hafnon (HfSiO4), Al replacing Si by r²SCAN with HSE06 band edges (remark: further charges may be stable) → emission width at 300 K (electron capture at charge 0) 0.71 eV
wurtzite AlN (P63mc), La on Al's site by DD-RSH-CAM (remark: further charges may be stable) → emission width at 300 K (electron capture at charge +1) 0.62 eV
α-Bi2Mo3O12, antisite Bi on the Mo sublattice, on the 4e position, fractional coordinates 0.04, 0.61, 0.42 by r²SCAN with HSE06 band edges → emission width at 300 K (electron capture at charge 0) 0.60 eV
o-HfO2 (Pca21), Y replacing Hf by r²SCAN with HSE06 band edges → emission width at 300 K (electron capture at charge 0) 0.65 eV
Ca5(BO3)3F (Cm), S on F's site by r²SCAN with HSE06 band edges → emission width at 300 K (electron capture at charge 0) 0.67 eV
zircon-type YVO4, F replacing O by r²SCAN with HSE06 band edges (remark: further charges may be stable) → emission width at 300 K (hole capture at charge 0) 0.73 eV
Ba2 C2 F3 O6 Y1 (Pbcn), antisite Y on the Ba sublattice by r²SCAN with HSE06 band edges (remark: further charges may be stable) → emission width at 300 K (hole capture at charge -1) 1.02 eV
F3 Y1 (P-3c1), Y self-interstitial by r²SCAN with HSE06 band edges → emission width at 300 K (hole capture at charge +2) 0.71 eV
Li1 N3 Si2 (Cmc21), O replacing N, 4a position with (x, y, z) = (0, 0.23, 0.57) by r²SCAN with HSE06 band edges → emission width at 300 K (hole capture at charge -1) 0.90 eV
La2Zr2O7 pyrochlore, antisite Zr on the La sublattice by r²SCAN with HSE06 band edges (remark: further charges may be stable) → emission width at 300 K (hole capture at charge -3) 0.56 eV
orthorhombic Zr3N4, vanadium replacing Zr, Wyck. 4c, x/a = 0.07, y/b = 0.25, z/c = 0.12 by r²SCAN with HSE06 band edges → emission width at 300 K (hole capture at charge 0) 0.50 eV
LiNbO3-type ZnTiO3 (R3c), Zn self-interstitial by r²SCAN with HSE06 band edges (remark: further charges may be stable) → emission width at 300 K (hole capture at charge +1) 0.58 eV